Q: What does r2SCAN meta-GGA give for orthorhombic magnesium orthogermanate (Imma) (T = 600 K)?
A: The phonon frequency at which cumulative κ$_{lat}$ reaches 50% of the total is 86 cm⁻¹ and the phonon frequency at which cumulative κ$_{lat}$ reaches 90% of the total is 269 cm⁻¹.

Q: What does r2SCAN meta-GGA give for cubic MgTiRhGa (F-43m) (T = 600 K)?
A: The phonon frequency at which cumulative κ$_{lat}$ reaches 50% of the total is 88 cm⁻¹ and the phonon frequency at which cumulative κ$_{lat}$ reaches 90% of the total is 152 cm⁻¹.